Simulation summary

We ran HSE06 on r2SCAN geometries on a Ga atom (bonded to 5 O at 1.87 to 2.01 Å) in amorphous InGaZnO4 (cooled at 270 K/ps) (defect-free, quenched sample 8) (remark: such values missed their lab check; a learned potential made the glass) and found that its quadrupole coupling C_Q of ⁷¹Ga is 14.0 MHz.